DFT results

MnIrPt2 (P4/mmm), Mn_Pt⁰, 32-atom cell, from the pure elements by SevenNet-0 (machine-learned potential) → E_form -0.08 eV
Hf2Fe2Cu (C2/c) by LDA → calculated VBM–CBM gap 0.00 eV
Ga12TeSe5S4 (P2/m) by GGA-PBEsol → mean atomic volume 19.8 Å3/atom
full-Heusler Co2MnGa, As_Mn, 12.5% As by r²SCAN → near-Fermi-level density of states (DOS, window half-width ≈ 0.4 eV) 0.714 states/eV per atom, spin polarisation near the Fermi level 2.83 %, net spin magnetisation per cell 34.5 μB, maximum spin magnetic moment on a single atom 3.223 μB
V2W3CN4 (Amm2), P_N (site 3 of 4), 1 in 20 by HSE → near-Fermi-level density of states (DOS, window half-width ≈ 0.4 eV) 0.305 states/eV per atom
Hf6MoAl (C2/m), neutral Hf-on-Al antisite, 32-atom cell, from the pure elements by r²SCAN → E_form 2.45 eV
IrRhNi2 (P4mm), Al substituting for Ni (next to 4 Ir and 8 Ni), 1 in 16 by GGA-PBEsol → cell length a 2.656 Å, c lattice constant 6.939 Å, average distance from the dopant site to its 12 nearest neighbors 2.573 Å, volumetric strain based on volume per atom 0.611 %
LiCaGaN2 (P21/c) by HSE → shortest interatomic distance 1.963 Å
CsScS2 (R3m), (11-20) surface plane, 5.7 Å film by MGGAC → calculated smallest valence-to-conduction band gap at the same k-point 2.267 eV
Ta5Mo4Pt (P4/mmm), (101) surface, 12.6 Å film by WC (remark: doubtful: the cells may differ in a second way, such as a distortion that only some of them made, so their differences needn't come from the stated change) → near-Fermi-level density of states (DOS, window half-width ≈ 0.2 eV) 0.749 states/eV per atom
MgCd3Zn2S6, slab model of the (10-10) surface, about 12 Å thick ({11-20} on the underlying hexagonal axes) by WC → electron affinity 4.11 eV
Hf3ZrC2S2 (P3m1), V_Hf⁰ (site 2 of 3), 32-atom cell, from the pure elements by r²SCAN-L (remark: doubtful: it includes the strain energy of another functional's geometry) → E_form 3.53 eV
Y2CuAgSe4 (Pm) by GGA-PBEsol → ΔH_mix relative to YCuSe2 (P3m1) and YAgSe2 (P3m1) 6.254 meV per atom
ZrTa2Pt2Se10 (P3m1) by HSE06+D3(BJ) → near-Fermi-level density of states (DOS, window half-width ≈ 0.4 eV) 0.234 states/eV per atom
BaFeS2O8 (P-3) by revPBE0 → calculated E_gap (HOMO-LUMO) 4.812 eV, maximum spin magnetic moment on a single atom 3.638 μB
YPSe (Cm), Br_P (site 1 of 2), 1 in 10 by r²SCAN → cell length a 5.524 Å, lattice parameter b 17.17 Å, c lattice constant 3.913 Å, average distance from the dopant site to its 2 nearest neighbors 3.043 Å, volumetric strain based on volume per atom 3.204 %
Cs4RbCuSb2 (R-3m), (10-10) surface plane, 9.1 Å film by r²SCAN → mean nearest-neighbor separation 3.266 Å, z_max − z_min of the slab's atomic positions 12.01 Å, shortest interatomic distance 2.492 Å
2H-tantalum disulfide, Mg_Ta, 1 in 8 by optB88-vdW (remark: doubtful: the cells may differ in a second way, such as a distortion that only some of them made, so their differences needn't come from the stated change) → near-Fermi-level density of states (DOS, window half-width ≈ 0.4 eV) 0.554 states/eV per atom
CoNi4 (I4/m), (001) surface, 6.9 Å film by mBEEF (remark: doubtful: it includes the strain energy of another functional's geometry) → surface formation energy 2.12 J m⁻²
SmSF (P4/nmm), (100) surface plane, 3.9 Å film by SevenNet-0 (machine-learned potential) → surface formation energy 0.53 J m⁻²
TiCuAl2 (Cm), Hf_Ti, 1 in 9 by r²SCAN+SOC → near-Fermi-level density of states (DOS, window half-width ≈ 0.4 eV) 0.594 states/eV per atom
AgBC4P2N2 (Cmm2) by HSE → mean shortest distance from P to any other atom 1.533 Å
Sn (P63/mmc), (0001) surface, 3.8 Å film, hydrogen-capped by GGA-PBEsol → calculated smallest valence-to-conduction band gap at the same k-point 0.652 eV [expt.: bulk Sn (α, Fd-3m): band gap 0.0 eV (0 K)]
CaYS2 (P63/mmc), (11-20) surface plane, 5.8 Å film by HSE → electron work function 2.50 eV